{"formula": "Mg3Zr", "sg": "P4/mmm", "case": "neutral Mg interstitial, 32-atom cell, Zr-rich", "xc": "r2SCAN-L", "remark": "doubtful: it includes the strain energy of another functional's geometry", "defect formation enthalpy ΔH_f [eV]": 2.29}